An O atom (neighbours Zn at 1.95 Å (which has 4 O), Zn at 2.12 Å (4 O), In at 2.13 Å (5 O), In at 2.15 Å (5 O)) in a-In-Zn-O (cation ratio In:Zn = 1:3) (defect-free quenched configuration #3, spectral broadening 1 eV, measured ZnO peak used as the energy calibration standard) was studied in LAK with a full core hole on r2SCAN geometries (remark: such values missed their lab check; a learned potential made the glass), where its photon energy at which the O K-edge absorption cross section first reaches 0.25 Mb equals 531.64 eV, its center of gravity of the O K-edge absorption from 528 to 548 eV equals 538.51 eV, its photon energy of the 1st of 3 absorption maxima at the oxygen K edge equals 533.3 eV, its energy of the 2nd of 3 peaks in the O K-edge XANES equals 535.0 eV and its E_peak (O K-edge absorption, peak 3 of 3) equals 537.3 eV.
An O atom (neighbours Ga at 1.84 Å (which has 4 O), Zn at 2.02 Å (4 O), In at 2.09 Å (6 O)) in a-InGaZnO₄ at a low density of 4.75 g/cm³ (defect-free quenched configuration #3, spectral broadening 1 eV, measured ZnO peak used as the energy calibration standard) was studied in r2SCAN with a full core hole (remark: such values missed their lab check; a learned potential made the glass), where its photon energy at which the O K-edge absorption cross section first reaches 0.25 Mb equals 531.71 eV, its center of gravity of the O K-edge absorption from 528 to 548 eV equals 538.69 eV, its photon energy of the 1st of 4 absorption maxima at the oxygen K edge equals 533.1 eV, its energy of the 2nd of 4 peaks in the O K-edge XANES equals 536.8 eV, its E_peak (O K-edge absorption, peak 3 of 4) equals 540.3 eV and its O K-edge XANES peak energy (peak 4 of 4) equals 544.8 eV.
Within LAK with a full core hole on r2SCAN geometries, an O atom (neighbours Ga at 1.86 Å (which has 5 O), In at 2.08 Å (5 O), In at 2.08 Å (5 O)) in In-Ga-Zn oxide (amorphous, 1:2:1 metal atomic ratio) (defect-free quenched configuration #2, spectral broadening 1 eV, measured ZnO peak used as the energy calibration standard) (remark: such values missed their lab check; a learned potential made the glass) is found to have a photon energy at which the O K-edge absorption cross section first reaches 0.25 Mb of 531.01 eV, a center of gravity of the O K-edge absorption from 528 to 548 eV of 538.82 eV, a photon energy of the 1st of 5 absorption maxima at the oxygen K edge of 532.1 eV, an energy of the 2nd of 5 peaks in the O K-edge XANES of 535.5 eV, an E_peak (O K-edge absorption, peak 3 of 5) of 537.7 eV and an O K-edge XANES peak energy (peak 4 of 5) of 541.9 eV.
An O atom (neighbours Zn at 1.88 Å (which has 4 O), Zn at 2.02 Å (4 O), In at 2.06 Å (5 O), Zn at 2.25 Å (5 O)) in a-In-Zn-O (cation ratio In:Zn = 1:1) (defect-free quenched configuration #4, spectral broadening 1 eV, measured ZnO peak used as the energy calibration standard) was studied in r2SCAN with half a core hole (remark: such values missed their lab check; a learned potential made the glass), where its photon energy at which the O K-edge absorption cross section first reaches 0.25 Mb equals 531.40 eV, its center of gravity of the O K-edge absorption from 528 to 548 eV equals 538.67 eV, its photon energy of the 1st of 3 absorption maxima at the oxygen K edge equals 535.1 eV, its energy of the 2nd of 3 peaks in the O K-edge XANES equals 537.4 eV and its E_peak (O K-edge absorption, peak 3 of 3) equals 545.8 eV.
Within LAK with a full core hole on r2SCAN geometries, an O atom (neighbours In at 2.05 Å (which has 6 O), In at 2.11 Å (6 O), In at 2.20 Å (6 O), In at 2.23 Å (6 O)) in In₂O₃ in the amorphous state (defect-free quenched configuration #4, spectral broadening 1 eV, measured ZnO peak used as the energy calibration standard) (remark: such values missed their lab check; a learned potential made the glass) is found to have a photon energy at which the O K-edge absorption cross section first reaches 0.25 Mb of 532.21 eV, a center of gravity of the O K-edge absorption from 528 to 548 eV of 538.26 eV, a photon energy of the 1st of 3 absorption maxima at the oxygen K edge of 533.9 eV, an energy of the 2nd of 3 peaks in the O K-edge XANES of 537.2 eV and an E_peak (O K-edge absorption, peak 3 of 3) of 538.5 eV.
Within r2SCAN with a full core hole, an O atom (neighbours Ga at 1.82 Å (which has 5 O), Ga at 1.91 Å (5 O), Ga at 2.20 Å (6 O)) in amorphous Ga2O3 (defect-free, quenched sample 4, rearranged to a lower form, 1 eV broadening, energy scale calibrated to ZnO's measured peak) (remark: such values missed their lab check; a learned potential made the glass) is found to have a photon energy at which the O K-edge absorption cross section first reaches 0.25 Mb of 532.17 eV, a center of gravity of the O K-edge absorption from 528 to 548 eV of 538.55 eV, a photon energy of the 1st of 2 absorption maxima at the oxygen K edge of 533.9 eV and an energy of the 2nd of 2 peaks in the O K-edge XANES of 539.5 eV.
Within LAK with a full core hole on r2SCAN geometries, an O atom (neighbours Ga at 1.91 Å (which has 4 O), Ga at 1.91 Å (4 O), Zn at 2.08 Å (4 O), In at 2.31 Å (5 O)) in In-Ga-Zn oxide (amorphous, 1:1:4 metal atomic ratio) (defect-free quenched configuration #2, spectral broadening 1 eV, measured ZnO peak used as the energy calibration standard) (remark: such values missed their lab check; a learned potential made the glass) is found to have a photon energy at which the O K-edge absorption cross section first reaches 0.25 Mb of 532.85 eV, a center of gravity of the O K-edge absorption from 528 to 548 eV of 538.40 eV and an O K-edge NEXAFS peak energy (sole peak) of 535.7 eV.
Within LAK with a full core hole on r2SCAN geometries, an O atom (neighbours Zn at 1.98 Å (which has 4 O), In at 2.03 Å (4 O), In at 2.31 Å (7 O), In at 2.35 Å (6 O)) in In-Ga-Zn oxide (amorphous, 5:1:6 metal atomic ratio) (defect-free quenched configuration #2, spectral broadening 1 eV, measured ZnO peak used as the energy calibration standard) (remark: such values missed their lab check; a learned potential made the glass) is found to have a photon energy at which the O K-edge absorption cross section first reaches 0.25 Mb of 530.58 eV, a center of gravity of the O K-edge absorption from 528 to 548 eV of 538.57 eV, a photon energy of the 1st of 3 absorption maxima at the oxygen K edge of 533.0 eV, an energy of the 2nd of 3 peaks in the O K-edge XANES of 538.2 eV and an E_peak (O K-edge absorption, peak 3 of 3) of 546.1 eV.
Within r2SCAN with a full core hole, an O atom (neighbours Ga at 1.95 Å (which has 4 O), In at 2.10 Å (6 O), In at 2.12 Å (6 O); 3.27 Å from the defect) at an O vacancy (charge 0; the missing O was bonded to 1 Ga and 2 Zn; nearest metals Ga at 1.6 Å, Zn at 1.7 Å, Zn at 1.7 Å, Zn at 3.0 Å and Zn at 3.2 Å) in In-Ga-Zn oxide (amorphous, 5:1:3 metal atomic ratio) (broadening of 1 eV, energy axis shifted so the ZnO peak matches experiment) (remark: such values missed their lab check; a learned potential made the glass) is found to have a photon energy at which the O K-edge absorption cross section first reaches 0.25 Mb of 531.63 eV, a center of gravity of the O K-edge absorption from 528 to 548 eV of 538.59 eV, a photon energy of the 1st of 3 absorption maxima at the oxygen K edge of 533.1 eV, an energy of the 2nd of 3 peaks in the O K-edge XANES of 538.1 eV and an E_peak (O K-edge absorption, peak 3 of 3) of 545.5 eV.
Within LAK with a full core hole on r2SCAN geometries, an O atom (neighbours Ga at 1.88 Å (which has 5 O), In at 2.14 Å (6 O), In at 2.35 Å (6 O), In at 2.50 Å (6 O)) in a-In-Ga-O (cation ratio In:Ga = 1:1) (defect-free, quenched sample 2, rearranged to a lower-energy structure, broadened by 1 eV, energy axis aligned to the experimental ZnO peak) (remark: such values missed their lab check; a learned potential made the glass) is found to have a photon energy at which the O K-edge absorption cross section first reaches 0.25 Mb of 531.70 eV, a center of gravity of the O K-edge absorption from 528 to 548 eV of 538.57 eV, a photon energy of the 1st of 3 absorption maxima at the oxygen K edge of 533.8 eV, an energy of the 2nd of 3 peaks in the O K-edge XANES of 539.1 eV and an E_peak (O K-edge absorption, peak 3 of 3) of 546.5 eV.
An O atom (neighbours In at 2.07 Å (which has 5 O), In at 2.15 Å (6 O), In at 2.17 Å (5 O)) in In-Ga-Zn oxide (amorphous, 2:1:1 metal atomic ratio) (defect-free quenched configuration #2, spectral broadening 1 eV, measured ZnO peak used as the energy calibration standard) was studied in r2SCAN with half a core hole (remark: such values missed their lab check; a learned potential made the glass), where its photon energy at which the O K-edge absorption cross section first reaches 0.25 Mb equals 530.99 eV, its center of gravity of the O K-edge absorption from 528 to 548 eV equals 538.22 eV, its photon energy of the 1st of 3 absorption maxima at the oxygen K edge equals 533.5 eV, its energy of the 2nd of 3 peaks in the O K-edge XANES equals 538.5 eV and its E_peak (O K-edge absorption, peak 3 of 3) equals 543.3 eV.
An O atom (neighbours Ga at 1.86 Å (which has 4 O), Ga at 1.88 Å (4 O), In at 2.43 Å (6 O)) in a-In-Ga-O (cation ratio In:Ga = 3:1) (defect-free quenched configuration #2, spectral broadening 1 eV, measured ZnO peak used as the energy calibration standard) was studied in LAK with a full core hole on r2SCAN geometries (remark: such values missed their lab check; a learned potential made the glass), where its photon energy at which the O K-edge absorption cross section first reaches 0.25 Mb equals 531.86 eV, its center of gravity of the O K-edge absorption from 528 to 548 eV equals 538.27 eV, its photon energy of the 1st of 2 absorption maxima at the oxygen K edge equals 534.2 eV and its energy of the 2nd of 2 peaks in the O K-edge XANES equals 539.1 eV.
Within r2SCAN with a full core hole, an O atom (of a hydroxyl; neighbours In at 2.22 Å (which has 6 O), In at 2.28 Å (5 O), In at 2.30 Å (5 O); H at 1.007 Å; 1.01 Å from the defect) at interstitial H (charge +1; as a hydroxyl; nearest metals In at 2.7 Å, Ga at 2.7 Å, In at 2.7 Å, In at 2.8 Å and In at 2.9 Å) in amorphous In-Ga-Zn oxide (In:Ga:Zn = 4:1:1) (1 eV broadening, energy scale calibrated to ZnO's measured peak) (remark: such values missed their lab check; a learned potential made the glass) is found to have a photon energy at which the O K-edge absorption cross section first reaches 0.25 Mb of 533.19 eV, a center of gravity of the O K-edge absorption from 528 to 548 eV of 539.38 eV, a photon energy of the 1st of 2 absorption maxima at the oxygen K edge of 534.5 eV and an energy of the 2nd of 2 peaks in the O K-edge XANES of 538.9 eV.
Within LAK with a full core hole on r2SCAN geometries, an O atom (neighbours Ga at 1.80 Å (which has 5 O), Zn at 1.94 Å (4 O), In at 2.08 Å (6 O)) in In-Ga-Zn oxide (amorphous, 2:1:2 metal atomic ratio) (defect-free quenched configuration #2, spectral broadening 1 eV, measured ZnO peak used as the energy calibration standard) (remark: such values missed their lab check; a learned potential made the glass) is found to have a photon energy at which the O K-edge absorption cross section first reaches 0.25 Mb of 532.45 eV, a center of gravity of the O K-edge absorption from 528 to 548 eV of 538.51 eV, a photon energy of the 1st of 2 absorption maxima at the oxygen K edge of 534.5 eV and an energy of the 2nd of 2 peaks in the O K-edge XANES of 537.9 eV.
An O atom (neighbours Ga at 1.86 Å (which has 5 O), Zn at 1.98 Å (4 O), Zn at 2.16 Å (5 O), In at 2.21 Å (5 O)) in In-Ga-Zn oxide (amorphous, 3:1:2 metal atomic ratio) (defect-free quenched configuration #2, spectral broadening 1 eV, measured ZnO peak used as the energy calibration standard) was studied in LAK with a full core hole on r2SCAN geometries (remark: such values missed their lab check; a learned potential made the glass), where its photon energy at which the O K-edge absorption cross section first reaches 0.25 Mb equals 532.05 eV, its center of gravity of the O K-edge absorption from 528 to 548 eV equals 538.57 eV, its photon energy of the 1st of 3 absorption maxima at the oxygen K edge equals 534.7 eV, its energy of the 2nd of 3 peaks in the O K-edge XANES equals 537.6 eV and its E_peak (O K-edge absorption, peak 3 of 3) equals 540.3 eV.